Simulation summary

HfCoAl₂ (space group P4/mmm), neutral Co monovacancy, 32-atom simulation cell by DFT-HSE06 → density of states within about 0.4 eV of the Fermi level 0.364 states/eV per atom, spin polarisation near the Fermi level -15.38 %, largest spin moment on one atom 1.415 μB
ordered CsRhSe₀.₅S₁.₅ (space group Cm) by DFT-HSE06 → energy of formation -0.87 eV per atom
Mg3ZnAl3Ge2 (space group P31m), neutral Zn-on-Al antisite, 27-atom cell by DFT-PBEsol → density of states within about 0.4 eV of the Fermi level 0.283 states/eV per atom
ordered ZnS₀.₂Se₀.₄Te₀.₄(010) slab (space group Cm), 4.1 Å thick film by DFT-PBEsol → ionization potential 5.64 eV